unsaturated bond on a Ge atom bonded to three other Ge atoms, close to the interface of HfO2 on Ge(001), 0.7 Å into the Ge from interface 2, the lower (001) face of Ge against HfO2, total charge 0, reaction: Ge-H + HF → Ge-F + H2 by HSE06 hybrid DFT (remark: one path at one site in one model; an end point may not be fully relaxed; more than one step, with one saddle converged; the path dips below its start; HSE06 and r2SCAN have different tops; not checked against measurements) → E_TS − E_IS 1.00 eV
Sn(NMe2)4 adsorbed on fluorinated anatase TiO2(101), with 5.2 terminal F and 5.2 bridging F per nm², coverage 0.86 per nm², intact by HSE06-D3//r2SCAN+rVV10 (remark: not checked against measurements; the program warned about an electronic state; the gap nearly closes, so it's sensitive to the cell and method; at best metastable, as a reacted form is lower in r2SCAN+rVV10) → adsorption energy, negative when adsorption is favourable -0.95 eV
hydroxylated β-Ga2O3(010), with 5.8 terminal OH and 5.8 bridging OH per nm², reaction OH* + MeOH → OMe* + H2O (surface group's replacement), 1.37 nm² cell by ωB97M-V//r2SCAN+rVV10 (remark: not checked against measurements; the barrier may be largely the molecule's release from another site) → activation energy from the adsorbed state 0.82 eV, transition-state energy relative to the separated reactants -0.21 eV, E_b,rev referenced to the adsorbed products 0.39 eV, overall energy barrier including desorption (largest rise from any state to a later one) 1.00 eV
ZrB2 in P6/mmm, chlorine trapped by the zirconium vacancy by r2SCAN+rVV10 on rescaled r2SCAN geometries (remark: not checked against measurements) → log10 of the vacancy concentration per host atom required to trap 50% of the Cl at 100 °C -100.8, log10 of the vacancy concentration per host atom required to trap 50% of the Cl at 400 °C -56.5, log10 of the vacancy concentration per host atom required to trap 50% of the Cl at 800 °C -36.0
uncovered TiN(100) surface, reaction NH3 → NH2* + H* (dissociative adsorption), 1.16 nm² cell by transition-state theory on rev-vdW-DF2//r2SCAN+rVV10 (remark: r2SCAN+rVV10 missed its lab check on barriers; its electronic state is in doubt) → log₁₀ of the rate of crossing the barrier from the gas, per free site, in s⁻¹, at p = 1 Torr and T = 200 °C 0.8, log₁₀ of the rate of crossing the barrier from the gas, per free site, in s⁻¹, at p = 1 Torr and T = 300 °C 1.1, log₁₀ of the rate of crossing the barrier from the gas, per free site, in s⁻¹, at p = 1 Torr and T = 400 °C 1.3, log10[k(100 °C)/s⁻¹], starting from the adsorbed state -0.3, log10[k(200 °C)/s⁻¹], starting from the adsorbed state 2.3, log10[k(300 °C)/s⁻¹], starting from the adsorbed state 4.0
polar orthorhombic (Pca21) Hf0.75Zr0.25O2 with Gd on 6.25% of the cation sites and compensating vacancies on 1.56% of the O sites, stress-free, one quasi-random Hf23Zr7Gd2O63 cell, single domain, axis 1 the long one and 3 along the polarization as counted from fluorite by DFT (PBEsol) (remark: not checked against measurements) → C11 364 GPa, C22 372 GPa, C33 367 GPa, C23 125 GPa, C13 116 GPa, C12 146 GPa
Si(001) with an overlayer of Si4O5N2, regular Si-Si bond with added F (charge -1; 1.0 Å into the Si from the interface; nearest its centre are F at 0.4 Å, Si at 2.1 Å and O at 2.5 Å) in a stack by PBEsol on HSE06 geometries (remark: atoms' shifts narrowly missed their lab check; one small model of the interface; atoms move off their sites; a bond of the stack has broken) → change in initial-state Si 2p binding energy caused by the defect at one atom 2.1 Å from its centre -0.97 eV, change in initial-state O 1s binding energy caused by the defect at one atom 2.5 Å from its centre -0.58 eV, change in initial-state Si 2p binding energy caused by the defect at one atom 2.5 Å from its centre -0.45 eV, change in initial-state O 1s binding energy caused by the defect at one atom 2.7 Å from its centre -1.12 eV, change in initial-state Si 2p binding energy caused by the defect at one atom 2.9 Å from its centre -0.27 eV, change in initial-state Si 2p binding energy caused by the defect at one atom 3.0 Å from its centre -0.32 eV
amorphous-phase SrTiO3, reaction Ti-O + NH3 → Ti-NH2 + H-O of one molecule with one Ti-O bond, at one 1.92 Å bond picked as typical, with the attacked Ti bonded to 5 O, and the leaving O to 3 Ti and 2 Sr at angles of 84°, 92°, 102° and 114° to the bond by r2SCAN on r2SCAN+rVV10 geometries (remark: not checked against measurements; a learned potential made the glass; other bonds change too; the search is unsure in glasses with a metal) → energy of the pre-reaction complex relative to the gas-phase molecule and the bare glass 1.19 eV
α-cristobalite SiO2(101) with a single-silanol density of 4.9 nm⁻², band of the O-H stretch of OH bonded to Hf (one mode per cell) at the reacting site after the step Hf-O-H* + GaMe3 → Hf-O-GaMe2* + CH4 (earlier: HfCl4 binds at O-H and loses Cl as HCl, then H2O replaces the grafted group's Cl with OH, releasing HCl (three times)), 1.6 nm² cell by DFT (PBEsol) (remark: not checked against measurements; the product may have lower forms) → IR intensity per cell with the field normal to the surface 4.4 km/mol
GaF3(01-12) at its sixfold site, reaction Ga* + 3 F* + 2 HNMe2(g) → Ga vacancy + GaF(NMe2)2(g) + 2 HF(g) at a top Ga atom (originally bonded to 6 F), 2.01 nm² cell by HSE06-D3(BJ)//r2SCAN+rVV10 (remark: r2SCAN+rVV10 missed its lab check on which materials etch) → overall reaction energy, normalized per atom removed 4.78 eV
single Sb adatom at an A step (with a square microfacet) of Ag(111) by transition-state theory on PBEsol with r2SCAN+rVV10's prefactor (remark: the same calculation in r2SCAN+rVV10 missed its lab check on barriers; the prefactor is assumed, and may be tenfold off; only a scale, as the barrier is under 3 kT) → exchange rate per path for step descent at 100 °C 1.6e+11 s⁻¹, exchange rate per path for step descent at 250 °C 3.2e+11 s⁻¹, exchange rate per path for step descent at 400 °C 4.8e+11 s⁻¹
PtF4* → PtF3* + F* on Pt(111) by rev-vdW-DF2 (remark: this method puts whole depositions too far uphill) → reaction energy at infinite separation of the adsorbed species -0.02 eV
amorphous In-Ga-Zn oxide (In:Ga:Zn = 1:1:2), O atom (bonded to 2 In and 2 Zn; 3.11 Å from the defect) at an O vacancy holding one H (charge -1; as H on metal; the missing O was bonded to 2 In and 2 Zn; nearest metals Zn at 1.9 Å, In at 2.1 Å, Zn at 2.7 Å, In at 3.0 Å and Ga at 3.2 Å) by r2SCAN meta-GGA (remark: not checked against measurements; a learned potential made the glass; metals trap two of the electrons, and in HSE06 such forms are almost never as stable as charge +1; without the cell's charged background, about 0.2 eV higher per unit of positive charge; with the core hole its sign may differ) → initial-state ΔBE(O 1s) vs. the O mean in the defect-free film 0.39 eV, initial-state oxygen 1s core-electron binding energy minus that of the same atom without the defect 0.34 eV
TaN in P-62m, S in an interstitial position (S_i), most stable site, S takes a site of N and pushes that atom out, S next to 5 Ta and 6 N, host N displaced off the lattice sites, S taken from H2S with release of H2 by r2SCAN meta-GGA (remark: not checked against measurements; the small cell strains the interstitial, raising its energy) → solution energy without ZPE correction 4.67 eV, dissolution energy including zero-point vibrational energy 4.63 eV
aqueous cleavage of the Si-O bond of Si(OH)2-O in the ring Si(OH)2O(SiH2O)3 (a cluster model of SiO2) by HF with HCl, 3 further explicit waters, etchant at 1 mol/L, its parts already together, an alternative to the lowest path found, associative path by ωB97M-V/C-PCM//B3LYP-D4 (remark: this method missed its lab check) → maximum Gibbs energy rise from the reactants or any minimum to a later transition state at 25 °C 65.1 kJ/mol
gas-phase formation of ZrH2F2 and AlH2F from ZrHF3 and AlH3 via ligand exchange by ωB97X-D3(BJ) → ΔS_rxn at 298 K and 1 bar 14.4 J/(mol K), ZPE correction to ΔH_rxn 1.4 kJ/mol
clean Co(0001), ordered monolayer of the phosphonic acid C18H39O3P (R-PO(OH)2 → RPO3H* + ½ H2, R = octadecyl), 3.81 molecules per nm², 1 per cell by rev-vdW-DF2 (remark: this kind of calculation missed its lab check) → coating thickness t (highest atom of the surface before coating to highest atom of the monolayer, H ignored) 17.4 Å
amorphous In-Ga oxide (In:Ga = 3:1), In atom (bonded to 5 O at 2.05 to 2.18 Å), defect-free, quenched sample 5 by HSE06 on r2SCAN geometries (remark: such values missed their lab check, which had only other elements; a learned potential made the glass; the sign means little, as η is near 1) → indium-115 quadrupolar coupling C_Q 122 MHz
one additional Ni atom in an amorphous SiOₓ network with x = 1.5, charge +1, Fermi level at mid-gap, mean over cells' lowest sites by HSE06 on r2SCAN geometries (remark: not checked against measurements; the glass is a bond-switching model; this method may prefer other sites) → incorporation energy relative to an isolated Ni atom -1.06 eV
hexagonal La2O3 in P-3m1, Sr on La's site next to a vacancy of O, charge 0, spin 1/2, on the O site with 6 La at a mean 2.73 Å, about Cs symmetry, nucleus: La with 6 O at 2.30 to 2.71 Å, 4.12 Å from the atom with the most spin, mean of 2 alike by PBEsol on HSE06 geometries → site spin magnetisation (Voronoi-cell integration) 0.120 electrons
gas-phase ligand exchange Ir(EtCp)(CO)2 + Al(CH3)3 → Ir(CH3)(CO)2 + Al(EtCp)(CH3)2 by r2SCAN-D4//ωB97X-D3(BJ) (remark: not checked against measurements) → Δ_rH(298 K) 156.7 kJ/mol
alpha-Ge, N–Sb defect pair (N_Ge–Sb_Ge), in its lowest form at each charge by r2SCAN meta-GGA → Ω_rel at q = 0 -10.0 Å^3, slope of the defect formation energy versus biaxial strain in the (001) plane (tensile positive) for charge state 0 59 meV/%, dE_f/dε for uniaxial stress ∥ [110] (ε > 0 in tension, q = 0, min. over orientations) -34 meV/%, dE_f/dε for uniaxial stress ∥ [110] (ε > 0 in tension, q = 0, max. over orientations) 92 meV/%
hydroxylated (-111) surface of monoclinic HfO2 with 2.3 terminal OH/nm² and 2.3 bridging OH/nm², band of the antisymmetric Hf-O stretch of O bonded to three Hf and Mo (mixed with the Mo-O stretch of OH bonded to Hf and Mo; the 3rd highest in wavenumber of 3 such; one mode per cell) at the reacting site after the step O-MoF5* + H2O → O-MoF4(OH)* + HF (earlier: MoF6 binds at O-H and loses F as HF), 1.3 nm² cell by rev-vdW-DF2 (remark: other bonds also changed, which the equation doesn't show; the product may have lower forms) → average length of the stretching bonds 2.273 Å
Ir in Fm-3m, (111) cleavage through a layer of interstitial H, 15.63 H per nm² or 1 per primitive cell of the plane, neutral cell, cut between atomic planes 2.22 Å apart by PBEsol on rescaled r2SCAN geometries (remark: not checked against measurements) → change in rigid work of separation per H atom relative to the pure crystal -1.26 eV, ideal cleavage strength (rigid separation, estimated at the opening where the r2SCAN stress peaks) 21.7 GPa, estimated change in peak cohesive stress (σ_max − σ_max,pure)/σ_max,pure at the r2SCAN peak-traction opening -52.0 %
reaction TiI4* → TiI3* + I* on Al-terminated γ-TiAl(110) precovered with 3.7 CH3CH(CH2)CH3 per nm², 1.37 nm² cell by harmonic transition-state theory on r2SCAN+rVV10//rev-vdW-DF2 (remark: the same calculation in rev-vdW-DF2 missed its lab check on clean surfaces' barriers; the surface itself rearranges; the energy of spin polarization is rev-vdW-DF2's; the layer rearranges into a higher form than its reference, and a lower one may exist; may include a further rebuilding of the surface; the slab's lower magnetic state isn't used; may be too fast, as any rise to the separated fragments isn't counted; DFT didn't follow the whole path) → log10 of the reactive uptake coefficient at 300 °C, excluding site blocking by the layer -9.7
F-terminated m-HfO2(-111) (18.3 F nm⁻²), reaction Hf* + 4 F* + N2H4(g) → Hf vacancy + HfF4(N2H4)(g) at a top Hf atom (originally bonded to 6 F; already out on the surface, 6.3 Å from its lattice site), in a rebuilt form of the surface, 1.31 nm² cell by RPBE//r2SCAN+rVV10 (remark: not checked against measurements; the surface has many rebuilt forms, and lower ones may exist; the surface is metastable, as it has a lower form) → overall reaction energy, normalized per atom removed 0.23 eV
clean (10-10) surface of wurtzite ZnO, surface Zn atom (bonded to 3 O, and to Br of the adsorbate; level with the adsorbate-free surface's top heavy atom; Zn-O 1.94 to 2.08 Å, Zn-adsorbate Br 2.43 Å) beside reacted HBr (split into Br (on Zn) and H (on O)), coverage 0.75 per nm² by r2SCAN on r2SCAN+rVV10 geometries (remark: other products may be lower) → net Bader charge of the zinc atom in the ground state 1.23 e, Bader charge on Zn in the core-hole state, including the charge of the hole 1.77 e
CH3CH2O(ads) on Ru(0001) (1.9 CH3C5H4/nm² preadsorbed), 1.59 nm² cell by rev-vdW-DF2 → q_ads (Bader) -0.53 e, adsorption-induced work function shift Δφ -0.17 eV, maximum harmonic vibrational wavenumber of the adsorbate 2996 cm^-1
zinc-blende GaAs in F-43m, Si on As's site next to Zn on Ga's site, charge -1, spin 1/2, about C3v symmetry, nucleus: As with 1 Zn at 2.43 Å and 3 Ga at 2.43 to 2.44 Å, 4.02 Å from the atom with the most spin, mean of 3 alike by PBEsol on HSE06 geometries (remark: the isotropic part lacks core polarization; in a test radical the isotropic part was over 25% off the all-electron value) → isotropic part of the ⁷⁵As hyperfine interaction 18.2 MHz, axial component T of the As-75 hyperfine tensor (A∥ = a_iso + 2T) 12.5 MHz
adsorbed SiHCl3 on the silicon-terminated (111) surface of C54-phase TiSi2 already bearing 13.2 fluorine adatoms per square nanometer, 1.36 nm² cell by RPBE//rev-vdW-DF2 (remark: the same calculation in rev-vdW-DF2 missed its lab check on clean surfaces; the surface itself rearranges; the layer rearranges into a lower form than its reference; a pose with a barely broken bond is lower; an adsorbed state may be short-lived; the search may have missed a lower arrangement of the layer; may include a further rebuilding of the surface; the layer is metastable) → adsorption energy difference from the bare surface (positive if weaker) 0.02 eV
polar o-phase (Pca21) Hf0.5Zr0.5O2 (111) layer between two grounded Rh (111) contacts, 6 cation planes thick, ordered alloy, fcc Rh strained to fit the film, abrupt single-domain model, polarization counted from cubic fluorite, with 1/2 F added for each outermost cation at its top interface, polarized away from the top interface by TASK on r2SCAN+rVV10 geometries (remark: the same calculation in HSE06 missed its lab check) → Φ_n (P pointing away from the interface) 2.47 eV, electron SBH at the interface on the head side of the polarization vector 2.60 eV, hole barrier height for polarization directed away from the interface 2.88 eV, hole barrier Φ_h at the interface with positive bound polarization charge 2.75 eV
diamond(100)-(2×1), with one H on each dimer atom, etch step (*C)2(*CH)CH + HCl(g) → (*C)(*CH)CHCl + *CH (HCl breaking the C-C back bond), 1.01 nm² cell by transition-state theory on r2SCAN+rVV10 (remark: this method missed its lab check on barriers) → base-10 logarithm of the reaction rate in s⁻¹ per unoccupied site, starting from the gaseous reactant at 1 Torr and 25 °C -63.1, base-10 logarithm of the reaction rate in s⁻¹ per unoccupied site, starting from the gaseous reactant at 1 Torr and 250 °C -34.9, base-10 logarithm of the reaction rate in s⁻¹ per unoccupied site, starting from the gaseous reactant at 1 Torr and 600 °C -19.9, log base 10 of the per-second reaction rate constant of the adsorbed species at 25 °C -57.0, log base 10 of the per-second reaction rate constant of the adsorbed species at 250 °C -28.1